DFT results

Task: estimate the SevenNet-0 (machine-learned potential) result for Ga₂AlP₂As (P3m1, #156).
Answer: elastic constant C44 27.74 GPa